Computed values

A complex of Li replacing Ga and Li replacing Ga in beta-gallium(III) oxide (charge -1, spin 1/2, on the Ga site with 4 O at a mean 1.84 Å and the Ga site with 4 O at a mean 1.84 Å, about C2 symmetry, nucleus: Ga with 6 O at 1.94 to 2.10 Å, 1.94 Å from the atom with the most spin, mean of 2 alike) was studied in DD-PBE0 on HSE06 geometries, where its ⁶⁹Ga quadrupolar coupling constant C_Q equals 13.8 MHz and its site spin magnetisation (Voronoi-cell integration) equals -0.003 electrons.